{"compound": "AuNbS3", "space_group": "P21/m", "system": "atomically thin sheet, 1L nanosheet", "method": "rVV10", "valence band maximum below the vacuum level [eV]": 5.73}
{"compound": "In2Al3As3Sb2", "space_group": "Imm2", "method": "DFT-HSE06", "computed maximum gap around the Fermi energy [eV]": 1.017, "computed energy of the lowest unoccupied state relative to the highest occupied state [eV]": 1.017}
{"compound": "Ba2LaTi2O7", "space_group": "I4/mmm", "system": "neutral interstitial C (C_i), 24-site supercell", "method": "optB88-vdW+U", "DOS within ~0.4 eV of E_F [states/eV per atom]": 0.125}
{"compound": "RuCu8Al3", "space_group": "P3m1", "system": "neutral Al-on-Cu antisite defect (AlCu) (site 2 of 8), 36-site supercell", "method": "DFT-PBEsol", "DOS within ~0.4 eV of E_F [states/eV per atom]": 0.389}
{"compound": "MgLaGa2Al", "space_group": "I-4m2", "system": "(100) surface, 4.3 Å film", "method": "r2SCAN+SOC", "computed band gap [eV]": 0.00}
{"compound": "HfAlC2", "space_group": "P4/mmm", "system": "neutral C vacancy (VC) (next to 4 Al and 2 Hf), supercell size: 32 atoms, reference: pure elements", "method": "DFT-r2SCAN", "formation energy E_f [eV]": -3.24}
{"compound": "LaPd6Te2", "space_group": "Cm", "method": "DFT-r2SCAN", "lattice parameter a [Å]": 5.899, "length of lattice vector b [Å]": 5.899, "cell length c [Å]": 10.96}
{"compound": "LiNaPb2Br4Cl2", "space_group": "P1", "method": "rev-vdW-DF2", "remark": "doubtful: it includes the strain energy of another functional's geometry", "excess enthalpy over a mechanical mixture of R3 LiNaPb2Cl6 and R3 LiNaPb2Br6 [meV/atom]": 6.080}
{"compound": "ε-dititanium nitride", "space_group": "P42/mnm", "system": "(101) surface, 5.1-Å-thick slab", "method": "DFT-PBEsol", "work function [eV]": 3.05}
{"compound": "L10 AuCu", "space_group": "P4/mmm", "system": "(101) surface, 19.9-Å-thick slab", "method": "DFT-r2SCAN", "average nearest-neighbor distance ⟨d_NN⟩ [Å]": 2.672, "distance between the top and bottom atomic planes of the slab [Å]": 18.05, "minimum nearest-neighbour distance [Å]": 2.659}
{"compound": "Hf2NbTe2", "space_group": "I4/mmm", "system": "atomically thin sheet, 1L nanosheet", "method": "DFT (LDA)", "remark": "doubtful", "DOS within ~0.2 eV of E_F [states/eV per atom]": 0.539}
{"compound": "Cs2VCl4Br2", "space_group": "I4/mmm", "system": "Sr substituting for Cs, 1 in 8", "method": "vdW-DF", "DOS within ~0.4 eV of E_F [states/eV per atom]": 0.387, "spin polarization near the Fermi level [%]": 99.50, "M_tot per cell [μ_B]": 5, "maximum local spin moment [μ_B]": 1.496}
{"compound": "VNICl3", "space_group": "P-1", "system": "atomically thin sheet, N = 2 layers", "method": "HLE17", "remark": "doubtful", "m_h* (harmonic average over directions) [m_0]": 2.020}
{"compound": "BaPb5HfO8", "space_group": "Immm", "method": "DFT-r2SCAN", "V/N [Å³ per atom]": 18.5}
{"compound": "austenite (elemental iron)", "system": "substitutional Au atom (AuFe), 1 out of 27", "method": "DFT-HSE06", "DOS within ~0.4 eV of E_F [states/eV per atom]": 0.574, "spin polarization near the Fermi level [%]": -56.00, "M_tot per cell [μ_B]": 78.73, "maximum local spin moment [μ_B]": 3.160}
{"compound": "Sn2Ge3C", "space_group": "Cm", "system": "neutral C vacancy, 30-atom cell, from the pure elements", "method": "AM05", "remark": "doubtful: it includes the strain energy of another functional's geometry", "formation energy E_f [eV]": -1.92}
{"compound": "Ir2Ni3Pt9Ag2", "space_group": "I4/mmm", "method": "PBEsol+DMFT", "largest long-lived d-shell local moment in the paramagnetic state [μ_B]": 0.582, "maximum instantaneous local moment of a d shell [μ_B]": 1.051, "quasiparticle mass enhancement factor m*/m_b": 1.504}
{"compound": "irarsite (IrAsS)", "space_group": "P213", "method": "DFT-HSE06", "Hill-averaged shear modulus G_H [GPa]": 128.7, "polycrystalline Young's modulus (Hill) [GPa]": 315.4, "elastic tensor component C11 [GPa]": 421.3, "elastic tensor component C12 [GPa]": 76.58, "elastic tensor component C44 [GPa]": 105.7, "ν (Hill average)": 0.226}
{"compound": "Ag4CuIn", "space_group": "Cm", "system": "neutral Cu-on-Ag antisite (next to 8 Ag and 4 In), 36-atom cell", "method": "DFT-HSE06", "DOS within ~0.4 eV of E_F [states/eV per atom]": 0.242}
{"compound": "LiNb3O8", "space_group": "Cmcm", "system": "Pt substituting for Li, 1 in 4", "method": "DFT-PBEsol", "substitution energy [eV]": 4.85}
{"compound": "Zr4IrGa", "space_group": "I422", "system": "neutral Ga vacancy, 24-atom cell", "method": "DFT-HSE06", "DOS within ~0.4 eV of E_F [states/eV per atom]": 0.820}
{"compound": "L12 TiPd3", "space_group": "Pm-3m", "system": "(311) surface, 5.8 Å film", "method": "DFT-PBEsol", "DOS within ~0.2 eV of E_F [states/eV per atom]": 0.577}
{"compound": "rutile titanium(IV) oxide", "system": "La dopant on a Ti site (LaTi), dopant: La, 25%", "method": "PBEsol+SOC", "M_tot per cell [μ_B]": 0.999, "maximum local spin moment [μ_B]": 0.585, "largest magnitude of the atomic orbital moment μ_L [μ_B]": 0.001}
{"compound": "Ti2NbB4", "space_group": "Immm", "method": "DFT-HSE06", "computed band gap [eV]": 0.00}
{"compound": "CaNb2Ru3", "space_group": "P4/mmm", "system": "Mn dopant on a Ru site (MnRu) (14-fold site), 1 out of 12", "method": "DFT-PBEsol", "substitution energy [eV]": 0.34}
{"compound": "Ru4Al3B2", "space_group": "P4/mmm", "method": "DFT (LDA)", "DOS within ~0.4 eV of E_F [states/eV per atom]": 0.290}
{"compound": "KReBr6", "space_group": "R-3", "system": "Mn substituting for Re, 1 in 4", "method": "BLYP", "remark": "doubtful", "M_tot per cell [μ_B]": 8.118, "maximum local spin moment [μ_B]": 3.032}
{"compound": "TiMoC2", "space_group": "R-3m", "system": "Pb dopant on a Mo site (PbMo), 1 out of 7", "method": "WC", "DOS within ~0.4 eV of E_F [states/eV per atom]": 0.340}
{"compound": "Ni2Cu2Al2In", "space_group": "Amm2", "method": "r2SCAN+rVV10", "DOS within ~0.4 eV of E_F [states/eV per atom]": 0.353}
{"compound": "ordered Ta2.5Nb0.5Rh", "space_group": "P-4m2", "system": "neutral Ta vacancy (VTa) (site 1 of 2), 32-site supercell", "method": "DFT-HSE06", "DOS within ~0.4 eV of E_F [states/eV per atom]": 0.528}
{"compound": "Mo2Te3Se", "system": "sheet", "method": "SCAN", "remark": "doubtful", "valence band maximum below the vacuum level [eV]": 4.93}
{"compound": "ScHfCo2", "space_group": "P4/mmm", "system": "(110) surface, 6.6-Å-thick slab", "method": "DFT (LDA)", "remark": "doubtful: it includes the strain energy of another functional's geometry", "surface energy [J/m^2]": 2.28}